Simulation summary

We ran MACE-MPA-0 (machine-learned potential) on Zn incorporated on the Al sublattice (ZnAl) (site 3 of 4) in Al$_2$PAs (R3, rhombohedral) (1 in 16) and found that its substitution energy is 0.6 eV.
When Cl substituting for P (6-fold site) in TiCo6P4 (P-6m2) (1 in 12) is calculated with PBEsol, the substitution energy is 2.9 eV.
We ran r2SCAN+rVV10 on Cr incorporated on the Cu sublattice (CrCu) (next to 4 Al and 4 Cu) in beta1-Cu$_3$Al (1 in 24) and found that its substitution energy is 0.9 eV.
When Pb substituting for Ba (11-fold site) in Ba2PN3 (P-1) (1 in 12) is calculated with r2SCAN+rVV10, the substitution energy is 3.1 eV.
When Se incorporated on the O sublattice (SeO) in BaBi$_2$O$_6$ (P$\bar{3}$1m, trigonal) (1 in 18) is calculated with HSE06 (remark: doubtful: it includes the strain energy of another functional's geometry), the substitution energy is 2.0 eV.
When Fe substituting for Co (next to 8 Co and 4 Rh) in Rh4Co5 (I4/mmm) (1 in 15) is calculated with r2SCAN, the substitution energy is -0.1 eV.
When Sb substituting for Si (next to 8 Mo and 2 Si) in tetragonal Mo5Si3 (I4/mcm) (1 in 18) is calculated with PET-OMAD-S (machine-learned potential), the substitution energy is 3.1 eV.
We ran r2SCAN on Mo incorporated on the vanadium sublattice ($\mathrm{Mo_{V}}$) in ZrV$_2$B$_2$ (I4/mmm, tetragonal) (1 in 10) and found that its substitution energy is 0.2 eV.
We ran HSE06 on Sr substituting for Ti in B2 TiRu (Pm-3m) (1 in 16) (remark: doubtful: it includes the strain energy of another functional's geometry) and found that its substitution energy is 5.5 eV.
We ran PBEsol on Cl substituting for Se in YScSe2 (R-3m) (1 in 14) (remark: doubtful) and found that its substitution energy is 0.9 eV.
When S substituting for O in NaO (P63/mmc) (1 in 16) is calculated with BLYP+D3(BJ) (remark: doubtful: it includes the strain energy of another functional's geometry), the substitution energy is 0.9 eV.
When Zr incorporated on the Ti sublattice (ZrTi) in TiNbCo$_6$ (Fm$\bar{3}$m, cubic) (1 in 4) is calculated with PBEsol, the substitution energy is 0.4 eV.
We ran HSE06+D3(BJ) on La incorporated on the Hf sublattice (LaHf) (site 1 of 2) in Hf$_3$SnS$_8$ (P2/m, monoclinic) (1 in 6) (remark: doubtful: it includes the strain energy of another functional's geometry) and found that its substitution energy is 1.4 eV.
We ran PET-OMat-S (machine-learned potential) on Al incorporated on the Pt sublattice (AlPt) in Ca$_2$PtSi (R3m, rhombohedral) (1 in 7) and found that its substitution energy is 1.7 eV.
We ran r2SCAN on Sn incorporated on the Si sublattice (SnSi) in ScPdSi (Pnma, orthorhombic) (1 in 8) and found that its substitution energy is 0.7 eV.
When B substituting for Al (9-fold site) in RuAl3 (P42/mnm) (1 in 24) is calculated with MS2 (remark: doubtful: it includes the strain energy of another functional's geometry), the substitution energy is 2.3 eV.
We ran PBEsol on Ti incorporated on the Mn sublattice (TiMn) in Cu2Sb-type MnAlGe (1 in 8) and found that its substitution energy is -0.3 eV.
We ran r2SCAN+rVV10 on Ge incorporated on the In sublattice (GeIn) (next to 1 As and 3 P) in In$_2$Ga$_4$PAs$_5$ (P3m1, trigonal) (1 in 8) (remark: doubtful) and found that its substitution energy is 1.3 eV.
We ran rev-vdW-DF2 on N substituting for S (site 6 of 6) in HfTiS3Se (Cm) (1 in 18) (remark: doubtful: it includes the strain energy of another functional's geometry) and found that its substitution energy is 1.0 eV.
When Bi substituting for Te in a sheet of Ag2TeI6 (1 in 4) is calculated with PBEsol+D3, the substitution energy is -1.0 eV.
When W incorporated on the Nb sublattice (WNb) in Zr$_2$Ti$_2$NbN$_5$ (R$\bar{3}$m, rhombohedral) (1 in 4) is calculated with PET-MAD-S 1.6 (machine-learned potential), the substitution energy is 2.7 eV.
When vanadium incorporated on the Ti sublattice (next to 3 Al, 12 Mn and 1 Ti) in Ti$_3$Mn$_8$Al (P3m1, trigonal) (1 in 9) is calculated with PBEsol, the substitution energy is 0.6 eV.
We ran rVV10 on K incorporated on the Hf sublattice (KHf) (13-fold site) in Hf$_3$Te$_2$ (I4/mmm, tetragonal) (1 in 15) and found that its substitution energy is 2.2 eV.
When Sb incorporated on the As sublattice (SbAs) (site 3 of 3) in ScAs$_3$S$_6$ (P2$_1$/m, monoclinic) (1 in 12) is calculated with optB88-vdW (remark: doubtful: it includes the strain energy of another functional's geometry), the substitution energy is -0.3 eV.